DFT results

SrLa2SnO6 (space group P21/c), In substituting for Sn, 1 in 4; MS1; net spin magnetization integrated over the cell: 1 μ_B; max. atomic spin moment ms: 0.136 μ_B
Sc2Ti2Ge2N (space group I4/mmm), (100) surface, 8.0 Å film; HSE; E_vac − EF: 3.51 eV